DFT results

When La2MnTiO6 (space group P21/c) is calculated with r²SCAN, the shear modulus G is 71 GPa and the Young's modulus E is 186 GPa.